LDA run on UPS (space group P4/nmm), (100) face, thickness t = 14.8 Å finished: DOS near EF (about ±0.2 eV) = 1.947 states/eV per atom, near-EF spin polarization = 62.93 %, largest local spin magnetic moment μ_spin = 1.974 Bohr magnetons
LDA run on Nb₂TaK₃O₉ (space group Pm), O-site N (site 3 of 9), 1/18 substitution finished: cell spin magnetic moment = 1 Bohr magnetons, largest local spin magnetic moment μ_spin = 0.629 Bohr magnetons
r2SCAN+SOC run on Ga₂HfY₂ (space group P4/mbm), (100) face, thickness t = 14.5 Å finished: workfunction = 3.2 eV
PBEsol+DMFT run on Zn₂NiFe (space group P4mm) finished: maximum dynamically screened moment of a d shell in the paramagnetic state = 1.886 Bohr magnetons, maximum short-time (τ = 0) d-shell moment = 2.349 Bohr magnetons
GGA-PBEsol run on Mo₂VTi₂, film with its surfaces parallel to the (0001) planes, thickness t ≈ 14 Å (ordered-cell indices), Nb substitution at the outermost Ti sites finished: DOS near EF (about ±0.2 eV) = 1.195 states/eV per atom
r²SCAN run on CrMo₈W₂ (space group C2/m), (001) face, thickness t = 13.4 Å finished: avg. NN distance rNN = 2.615 angstrom, slab thickness d between the centres of the outermost atoms = 12.43 angstrom, minimum distance between any two atoms = 2.495 angstrom
r2SCAN+rVV10 run on Ge4SSeTe2 (space group R3m), neutral Ge-on-S antisite, 32-atom cell, from the pure elements (remark: doubtful: it includes the strain energy of another functional's geometry) finished: formation energy E_f = 1.7 eV
LDA run on MoWS₂Te₂ (space group P2/m), nanosheet, 3L (remark: doubtful) finished: electron affinity (EA) = 3.7 eV